DFT results

With HSE06 (partly with r2SCAN force constants) + T-matrix, we obtain for Ir on Al's site in wurtzite AlN (P63mc) (charge +2) (remark: not checked against measurements; the defect's scattering is probably a little low; a weak resonance can come from the cell's size; from a small supercell, whose images affect the defect strongly) a frequency of resonant phonon scattering of 2.2 THz. With r²SCAN, we obtain for an O atom (bonded to 1 In, 1 Ga and 1 Zn; 3.37 Å from the defect) at an O vacancy holding one H (charge -1; as H on metal; the missing O was bonded to 1 Ga and 2 Zn; nearest metals Ga at 1.6 Å, Zn at 2.4 Å, Zn at 2.8 Å, Zn at 3.3 Å and Ga at 3.3 Å) in a-InGaZnO₄ at a low density of 5.53 g/cm³ (remark: not checked against measurements; a learned potential made the glass; metals trap two of the electrons, and in HSE06 such forms are almost never as stable as charge +1; without the cell's charged background, about 0.2 eV higher per unit of positive charge; with the core hole its sign may differ) an initial-state chemical shift of the O 1s binding energy from its mean in the defect-free film of 0.12 eV and an O 1s binding energy shift in the initial-state approximation, relative to the same atom without the defect of 0.25 eV. With HSE, we obtain for Si₄O₅N₂/Si(001) interface with a nearby nitrogen vacancy (1.9 Å into the amorphous Si4O5N2 from interface 2, at a site bonded to 3 Si) (remark: one site in one model; one charge is only metastable; the defect moves or rebonds away from this site; this method missed its lab check; includes rebonding) a 1D configuration coordinate offset ΔQ, charge states +1/-1 of 11.6 amu^½ Å. Calculations on the gas-phase dissociative ionization e⁻ + AlMe2(acac) → AlMe(acac) + CH3⁺ + 2 e⁻ (acac: acetylacetonato) with ωB97M-V//ωB97X-D3(BJ) (remark: not checked against measurements) yield a thermochemical threshold at 0 K of 13.63 eV. Calculations on the gas-phase dissociation PH2(iPr) → PH(iPr) + H with CCSD(T)//ωB97X-D3(BJ) (remark: not checked against measurements) yield an energy required to break the bond at T = 0 K of 3.44 eV. Calculations on a 5-atom Sb cluster on α-cristobalite SiO2(101) with 4.9 single silanols per nm² (lowest flat-lying form) with r2SCAN+rVV10 (remark: the flat form isn't level) yield a shortest Sb-Sb distance in the cluster of 2.67 angstrom, a d_min to surface H of 3.15 angstrom, a Bader charge transfer from the cluster to the support (positive when the cluster loses electrons) of 0.13 e, a Hirshfeld net spin population N↑ − N↓ of the cluster of 1.1 μB and an adhesion energy relative to the free cluster frozen in its supported geometry (positive = bound) of 0.77 eV. Calculations on gaseous MnMe(CO) (name: carbonyl(methyl)manganese) with ωB97X-D3(BJ) (remark: a structure keeps a stray imaginary mode) yield a shortest Mn–C bond length (central atom to ligand) of 1.954 angstrom, a longest Mn–C distance from the central atom to a ligand of 2.061 angstrom and an angle subtended at Mn by two C atoms of 179 degrees. Calculations on an O atom (bonded to 1 In, 2 Ga and 1 Zn at 1.87 to 2.23 Å) in amorphous multicomponent oxide with In, Ga and Zn cations in a mole ratio of 4:1:1 (defect-free, quenched sample 1) with LAK on r2SCAN geometries (remark: such values missed their lab check; a learned potential made the glass) yield a ¹⁷O C_Q of 3.07 MHz.